compound; space group; theory; volume [Å3/atom]
Li5Ba6Cu5MgGe4Si2S24; P1; r²SCAN; 22.8